With PET-OMat-S (machine-learned potential), we obtain for Ag2SnSe3 (Cmc21) (remark: without LO-TO splitting) a highest-frequency Γ mode without LO–TO splitting of 226 1/cm.